Computed values

According to HSE06 on r2SCAN geometries, an O atom (bonded to 2 In and 1 Ga; to 2 In, 1 Ga and 1 Zn without the defect; 3.55 Å from the defect) at an O vacancy holding one H (charge -1; as H on metal; the missing O was bonded to 2 In and 1 Zn; nearest metals In at 1.9 Å, Zn at 2.2 Å, In at 2.2 Å, Ga at 3.3 Å and Ga at 3.6 Å) in amorphous InGaZnO4 (remark: such values missed their lab check; a learned potential made the glass; it may ionize in a larger cell; metals trap two of the electrons, and in HSE06 such forms are almost never as stable as charge +1; includes a lasting rearrangement of the glass) has an oxygen-17 quadrupolar coupling C_Q of 3.45 MHz.